Calculated properties

formula & system & theory & remark & ΔE‡ relative to the adsorbed reactants [eV] & energy of the transition state with respect to the infinitely separated reactants [eV] & E$_a$,rev (from adsorbed products) [eV] & overall activation energy (maximum energy increase from any state to any later state, including desorption) [eV] \\
\hline
amorphous SiO2 with 4.1 OH per nm² & reaction O-H* + SiH3Cl → O-SiH3* + HCl (first ligand exchange), 1.45 nm² cell & RPBE//r2SCAN+rVV10 & r2SCAN+rVV10 missed its lab check on barriers; one patch of a glass that a learned potential made & 1.12 & 1.20 & 1.04 & 1.20 \\